Crystal	Space group	Case	Theory	Remark	Result
C	Fd-3m	Mo on C's site, charge +2, Mo relaxed off the site, no free-carrier scattering, 1e20 defects/cm³	PBEsol (partly with r²SCAN force constants) + T-matrix and Boltzmann transport	the same calculation in r2SCAN missed its lab check on dopants that give free carriers; from a small supercell, whose images affect the defect strongly	lattice contribution to thermal conductivity at 300 K including boundary scattering with Lb = 20 nm 57.2 W/mK; lattice contribution to thermal conductivity at 300 K including boundary scattering with Lb = 100 nm 131 W/mK; lattice contribution to thermal conductivity at 300 K including boundary scattering with Lb = 1000 nm 215 W/mK
zincblende boron nitride	-	magnesium interstitial, neutral, 1e20 defects/cm³	PBEsol (partly with r²SCAN force constants) + T-matrix and Boltzmann transport	the same calculation in r2SCAN missed its lab check; from a small supercell, whose images affect the defect strongly	lattice contribution to thermal conductivity at 300 K including boundary scattering with Lb = 20 nm 47.9 W/mK; lattice contribution to thermal conductivity at 300 K including boundary scattering with Lb = 100 nm 94.9 W/mK; lattice contribution to thermal conductivity at 300 K including boundary scattering with Lb = 1000 nm 147 W/mK
beta-Ga2O3	C2/m	Gd on Ga's site, octahedral Ga site, neutral, 1e20 defects/cm³, axes b < c < a	PBEsol (partly with r²SCAN force constants) + T-matrix and Boltzmann transport	the same calculation in r2SCAN missed its lab check	lattice contribution to the thermal conductivity parallel to a at 300 K 9.27 W/mK; lattice thermal conductivity along the b axis at 300 K 15.7 W/mK; lattice contribution to the thermal conductivity normal to both the a and b axes at 300 K 11.8 W/mK
indium gallium zinc oxide	R3m, rhombohedral	silver-on-zinc substitution, ordered model, charge +1, no free-carrier scattering, 1e20 defects/cm³, averaged over directions	PBEsol (partly with r²SCAN force constants) + T-matrix and Boltzmann transport	the same calculation in r2SCAN missed its lab check on dopants that give free carriers; the real, disordered material conducts heat much less well	phonon thermal conductivity at 300 K with the defect's mass mismatch but unchanged force constants 21.2 W/mK
rutile tin dioxide	P4_2/mnm, tetragonal	arsenic-on-oxygen substitution, charge +3, As relaxed off the site, like an interstitial beside a vacancy, no free-carrier scattering, averaged over directions	r²SCAN + T-matrix and Boltzmann transport	this method missed its lab check on dopants that give free carriers; the defect's scattering is probably a little low	300 K lattice thermal conductivity at a defect density of 1E17 cm-3 47.0 W/mK; lattice thermal conductivity at 300 K for a defect concentration of 1 × 10¹⁸ cm⁻³ 46.2 W/mK; phonon thermal conductivity at 300 K and a defect density of 1 × 10¹⁹ cm⁻³ 39.7 W/mK; lattice heat conductivity for 1 × 10²⁰ defects per cubic centimetre at 300 K 21.4 W/mK; lattice thermal conductivity κL (300 K, 1e21 defects/cm³) 7.64 W/mK
wurtzite aluminum nitride	-	nickel interstitial, charge +1, 1 unpaired electron, no free-carrier scattering, 1e20 defects/cm³, averaged over directions	HSE06 (partly with r²SCAN force constants) + T-matrix and Boltzmann transport	the same calculation in r2SCAN missed its lab check on dopants that give free carriers; the defect's scattering is probably a little low; leaves out scattering by the defect's spin or reorientation	lattice contribution to thermal conductivity at 300 K including boundary scattering with Lb = 20 nm 27.1 W/mK; lattice contribution to thermal conductivity at 300 K including boundary scattering with Lb = 100 nm 52.3 W/mK; lattice contribution to thermal conductivity at 300 K including boundary scattering with Lb = 1000 nm 77.1 W/mK
zinc telluride	F-43m, cubic	aluminum-on-zinc substitution, charge +1, no free-carrier scattering, 1e20 defects/cm³	PBEsol (partly with r²SCAN force constants) + T-matrix and Boltzmann transport	the same calculation in r2SCAN missed its lab check on dopants that give free carriers; the defect's scattering is probably a little low	lattice contribution to thermal conductivity at 300 K including boundary scattering with Lb = 20 nm 2.71 W/mK; lattice contribution to thermal conductivity at 300 K including boundary scattering with Lb = 100 nm 5.82 W/mK; lattice contribution to thermal conductivity at 300 K including boundary scattering with Lb = 1000 nm 12.3 W/mK
3C-silicon carbide	-	iron-on-silicon substitution, charge +2, 2 unpaired electrons, no free-carrier scattering, 1e20 defects/cm³	HSE06 (partly with r²SCAN force constants) + T-matrix and Boltzmann transport	the same calculation in r2SCAN missed its lab check on dopants that give free carriers; the defect's scattering is probably a little low; leaves out scattering by the defect's spin or reorientation; may not be converged in the phonon mesh; from a small supercell, whose images affect the defect strongly	lattice contribution to thermal conductivity at 300 K including boundary scattering with Lb = 20 nm 29.5 W/mK; lattice contribution to thermal conductivity at 300 K including boundary scattering with Lb = 100 nm 63.8 W/mK; lattice contribution to thermal conductivity at 300 K including boundary scattering with Lb = 1000 nm 116 W/mK
alpha-Al2O3	R-3c	Zr on Al's site, neutral, 1 unpaired electron, 1e20 defects/cm³	r²SCAN + T-matrix and Boltzmann transport	this method missed its lab check; leaves out scattering by the defect's spin or reorientation	lattice thermal conductivity perpendicular to the c axis at 300 K 27.2 W/mK; lattice thermal conductivity along the c axis at 300 K 27.3 W/mK
wurtzite GaN	P63mc	Pt on Ga's site, charge -1, 2 unpaired electrons, no free-carrier scattering, 1e20 defects/cm³	HSE06 (partly with r²SCAN force constants) + T-matrix and Boltzmann transport	the same calculation in r2SCAN missed its lab check on dopants that give free carriers; the defect's scattering is probably a little low; leaves out scattering by the defect's spin or reorientation	lattice thermal conductivity perpendicular to the c axis at 300 K 63.2 W/mK; lattice thermal conductivity along the c axis at 300 K 63.1 W/mK
B3 aluminum phosphide	-	tantalum-on-aluminum substitution, charge +2, no free-carrier scattering, 1e20 defects/cm³	HSE06 (partly with r²SCAN force constants) + T-matrix and Boltzmann transport	the same calculation in r2SCAN missed its lab check on dopants that give free carriers; the defect's scattering is probably a little low; from a small supercell, whose images affect the defect strongly	lattice contribution to thermal conductivity at 300 K including boundary scattering with Lb = 20 nm 9.36 W/mK; lattice contribution to thermal conductivity at 300 K including boundary scattering with Lb = 100 nm 16.2 W/mK; lattice contribution to thermal conductivity at 300 K including boundary scattering with Lb = 1000 nm 22.5 W/mK
germanium-I	-	manganese substitutional, neutral, 3 unpaired electrons, 1e20 defects/cm³	r²SCAN + T-matrix and Boltzmann transport	this method missed its lab check; leaves out scattering by the defect's spin or reorientation	phonon thermal conductivity at 300 K with the defect's mass mismatch but unchanged force constants 59.2 W/mK; lattice thermal conductivity κL at 300 K including only the force-constant perturbation of the defect 29.0 W/mK
zincblende GeSi	F-43m, cubic	sulfur-on-germanium substitution, ordered model, neutral	HSE06 (partly with r²SCAN force constants) + T-matrix and Boltzmann transport	the same calculation in r2SCAN missed its lab check; rough, as its electronic state depends on the k-points; the real, disordered material conducts heat much less well; rough, as a distortion around the defect is nearly unstable; the force constants are rough	300 K lattice thermal conductivity at a defect density of 1E17 cm-3 128 W/mK; lattice thermal conductivity at 300 K for a defect concentration of 1 × 10¹⁸ cm⁻³ 105 W/mK; phonon thermal conductivity at 300 K and a defect density of 1 × 10¹⁹ cm⁻³ 63.4 W/mK; lattice heat conductivity for 1 × 10²⁰ defects per cubic centimetre at 300 K 24.1 W/mK
wurtzite zinc oxide	P6_3mc, hexagonal	copper-on-zinc substitution, charge +1, 2 unpaired electrons, no free-carrier scattering, 1e20 defects/cm³	HSE06 (partly with r²SCAN force constants) + T-matrix and Boltzmann transport	the same calculation in r2SCAN missed its lab check on dopants that give free carriers; the defect's scattering is probably a little low; leaves out scattering by the defect's spin or reorientation; the change in the bonds probably reaches beyond the atoms calculated; from a small supercell, whose images affect the defect strongly	lattice thermal conductivity perpendicular to the c axis at 300 K 34.6 W/mK; lattice thermal conductivity along the c axis at 300 K 39.4 W/mK
zincblende boron phosphide	F-43m, cubic	carbon interstitial, neutral	r²SCAN + T-matrix and Boltzmann transport	this method missed its lab check	300 K lattice thermal conductivity at a defect density of 1E17 cm-3 467 W/mK; lattice thermal conductivity at 300 K for a defect concentration of 1 × 10¹⁸ cm⁻³ 431 W/mK; phonon thermal conductivity at 300 K and a defect density of 1 × 10¹⁹ cm⁻³ 306 W/mK; lattice heat conductivity for 1 × 10²⁰ defects per cubic centimetre at 300 K 137 W/mK
bixbyite In2O3	Ia-3	interstitial P, charge +5, no free-carrier scattering	r²SCAN + T-matrix and Boltzmann transport	this method missed its lab check on dopants that give free carriers; the defect's scattering is probably a little low; rough, as an atom is too loosely held to be harmonic	300 K lattice thermal conductivity at a defect density of 1E17 cm-3 13.4 W/mK; lattice thermal conductivity at 300 K for a defect concentration of 1 × 10¹⁸ cm⁻³ 13.0 W/mK; phonon thermal conductivity at 300 K and a defect density of 1 × 10¹⁹ cm⁻³ 10.4 W/mK; lattice heat conductivity for 1 × 10²⁰ defects per cubic centimetre at 300 K 5.36 W/mK